Computed values

## amorphous Ga2O3, O atom (bonded to 3 Ga; 2.64 Å from the defect) at interstitial H (charge -1; as H on metal; nearest metals Ga at 1.6 Å, Ga at 2.3 Å, Ga at 2.6 Å, Ga at 2.7 Å and Ga at 3.1 Å)
DFT-r2SCAN results
remark: not checked against measurements; a learned potential made the glass; usually not the lowest form at this charge; includes a lasting rearrangement of the glass; without the cell's charged background, about 0.2 eV higher per unit of positive charge; with the core hole its sign may differ
initial-state O 1s core-level binding energy shift relative to the O average in the defect-free film: 0.32 eV
initial-state O 1s core-level binding energy shift relative to the same atom in the defect-free structure: 0.11 eV

## amorphous In-Ga-Zn oxide (In:Ga:Zn = 1:1:2), Ga atom (bonded to 5 O; to 4 O without the defect; 3.14 Å from the defect) at an O vacancy holding one H (charge -1; as H on metal; the missing O was bonded to 2 Ga and 1 Zn; nearest metals In at 1.8 Å, Zn at 2.1 Å, Ga at 2.7 Å, In at 3.0 Å and Ga at 3.1 Å)
LAK on r2SCAN geometries results
remark: such values missed their lab check; a learned potential made the glass; it may ionize in a larger cell; metals trap two of the electrons, and in HSE06 such forms are almost never as stable as charge +1
NQCC C_Q for Ga-71: 17.3 MHz

## 3C-CSi (F-43m, No. 216), Zn at the Si position, charge state 0, 2 unpaired spins
DFT-PBEsol results
remark: rough, as its spin state depends on the k-points
Zn self-force constant along the softest principal axis: 7.3 eV/Å²
intermediate principal on-site spring constant k_mid of zinc: 7.3 eV/Å²
on-site spring constant k_max of zinc in the direction of greatest stiffness: 14.5 eV/Å²

## the aqueous cleavage of the Si-Si bond of Si(OH)3-SiH3 (a cluster model of silicon) by water, 6 further explicit waters, in pure water, an alternative to the lowest path found, associative path
ωB97M-V/C-PCM//B3LYP-D4 results
remark: this method missed its lab check
maximum Gibbs energy rise from the reactants or any minimum to a later transition state at 25 °C: 96.2 kJ/mol

## cubic NTi (Fm-3m, No. 225), Cl interstitial, energetically most favorable site, Cl dislodges N and takes its place, 6 Ti and 6 N around Cl, host N moved off regular sites
DFT-r2SCAN results
smallest ħω of the three localized Cl modes in a rigid host lattice: 41 meV
ħω_2 of Cl in the frozen host (ω1 ≤ ω2 ≤ ω3): 44 meV
vibrational quantum hν of Cl in a rigid host (stiffest of three modes): 49 meV

## pseudomorphic Ir on Hf(0001), 2 monolayers
r2SCAN+rVV10 results
remark: the slab's magnetism may be an artefact
work function: 5.17 eV
nearest-neighbor distance from the first layer to substrate Hf: 2.69 Å
absolute value of the Hirshfeld-projected spin moment per atom, top layer: 1.38 μ_B
first moment of the top layer's d-projected DOS relative to EF: -1.59 eV

## free-standing (100) slab of polar orthorhombic (Pca21) Hf0.5Zr0.5O2 with 4 cation layers, polar axis along c, alternating Hf and Zr planes, 2 H2O adsorbed per 26 Å² surface cell on each side
HSE06 on r2SCAN+rVV10 geometries results
remark: not checked against measurements
energy measured from the monoclinic (P21/c) bulk and a reservoir of free H2O at 0 K: 75.8 meV per cation
E(parent bulk) − E(monoclinic P21/c bulk): 66.5 meV per cation

## P substituting for Al at the Σ3 (112)[1-10] symmetric tilt grain boundary in L12 Al3Sc, 1.22 solute atoms per nm²
DFT-r2SCAN results
shortest phosphorus-scandium distance: 2.62 Å
shortest phosphorus-aluminum distance: 2.72 Å
net Bader charge of the P solute atom: -1.94 e
solute-induced expansion normal to the boundary (relative to the clean boundary): -0.04 Å

## SiI4 adsorbed on amorphous HfO2 with 6.7 OH per nm², coverage 0.84 per nm², reacted: split into SiI3 (on O) and I (on Hf), 1 I-Si bond opened
rev-vdW-DF2//r2SCAN+rVV10 results
remark: not checked against measurements; one small patch, and a learned potential made the glass; other products may be lower
reactive chemisorption energy, gas-phase reference (negative = exothermic): -1.95 eV

## H in-diffusion at Si-terminated tetragonal WSi2(112), the most weakly bound atom of an adsorbed layer of 9.7 H atoms/nm² (8 per cell), with the others left on the surface, from its most stable site up to 2.15 Å deep to that 2.15 to 4.3 Å deep, no tunneling
BEEF-vdW + harmonic transition-state theory on rescaled rev-vdW-DF2 geometries and vibrations results
remark: not checked against measurements
decadic logarithm of the 200 °C rate coefficient in s⁻¹: 9.9
decadic logarithm of the 300 °C rate coefficient in s⁻¹: 10.5
decadic logarithm of the 400 °C rate coefficient in s⁻¹: 10.9

## amorphous Si28B6P4O75 (BPSG, 3 B : 2 P : 14 Si), one NH3 molecule
transition-state theory on PBE0-D3(BJ) on r2SCAN+rVV10 geometries results
remark: not checked against measurements; the glass is a bond-switching model; may hold only below about 10^-1 Pa; uncertain by an order of magnitude or more; a real film may be far more permeable; in some cells a lower path may be missing, or the barrier is only a lower bound for its path
log10 of the permeation coefficient in mol/(m·s·Pa) (low-pressure limit, 25 °C, median of 5 cells): -24.5

## the aqueous cleavage of the Si-H bond of Si(OSiH3)3-H (a cluster model of silicon's native oxide) by H3PO4, 3 further explicit waters, etchant at 1 mol/L, associative path
PBE0-D3(BJ)/SMD//B3LYP-D4 results
remark: this method missed its lab check; in ωB97M-V/SMD it lies below a neighboring minimum, so is no barrier from that side
relative Gibbs energy of TS1 (Si-O bond forming and H transfer, 25 °C, separated reactants taken as zero): 60.7 kJ/mol

## GaS monolayer, free-standing, with one top-side S point vacancy and one Pd atom, at the highest point of the minimum-energy path through the sheet
r2SCAN+rVV10 results
energy required to deform the sheet: 1.29 eV

## gaseous CH3C(CH3)C(CH3)CH3, p = 10 Pa, p(N2) = 100 Pa
unimolecular rate theory on CCSD(T)//PBE0-D3(BJ) results
remark: the same calculation in ωB97M-V missed its lab check on main-group rates; faster routes may be missing
log10 k_uni (k_uni in s⁻¹, summed over all one-step decomposition channels) at 100 °C: -24.6
log10 k_uni (k_uni in s⁻¹, summed over all one-step decomposition channels) at 200 °C: -16.7
log10 k_uni (k_uni in s⁻¹, summed over all one-step decomposition channels) at 300 °C: -11.5
log10 k_uni (k_uni in s⁻¹, summed over all one-step decomposition channels) at 400 °C: -7.8
decomposition temperature at a total one-step unimolecular rate of 0.01 s⁻¹: 645 °C

## gaseous Ti(OEt)4, name: tetraethoxotitanium
ωB97M-V without VV10//ωB97X-D3(BJ) results
remark: not checked against measurements
orientationally averaged static electronic polarizability: 23.3 Å³

## CHNH2_ads → CHNH_ads + H_ads on aluminum-terminated theta-phase CuAl2(001)
r2SCAN+rVV10//rev-vdW-DF2 results
remark: not checked against measurements
reaction energy for separately adsorbed reactants and products: 0.65 eV